tetragonal AuBiSr (#109) by PET-OMat-S (machine-learned potential) -> formation energy -0.67 eV per atom
MgPtCu2 (P4/mmm) by SCAN -> formation energy -0.47 eV per atom
rhombohedral C₃NNb₆ (#146) by PBEsol -> formation energy -0.76 eV per atom
tetragonal As₄GePb₂Sn (#82) by PBEsol (remark: doubtful: it relaxed to a cell whose proportions differ from the given one's by over 8%) -> formation energy 0.12 eV per atom
trigonal O₆Ru₂Sr (#162) by r²SCAN -> formation energy -1.58 eV per atom
InAsO2 (R-3m) by SevenNet-l3i5 (machine-learned potential) -> formation energy -1.04 eV per atom
trigonal C₃Ta₅Zr (#156) by HSE06 (remark: doubtful: it includes the strain energy of another functional's geometry) -> formation energy -0.75 eV per atom
tetragonal Ga₂NiPd (#123) by HSE06 (remark: doubtful: it includes the strain energy of another functional's geometry) -> formation energy -0.58 eV per atom
monoclinic Cs₂Pb₂Se₄Sr (#12) by HSE06 -> formation energy -1.19 eV per atom
tetragonal Ga₂O₆Sr₃ (#139) by WC (remark: doubtful: it includes the strain energy of another functional's geometry) -> formation energy -2.60 eV per atom
trigonal AlCWZr (#164) by PBEsol -> formation energy -0.36 eV per atom
cubic AgMgPdY (#216) by MS2 -> formation energy -0.51 eV per atom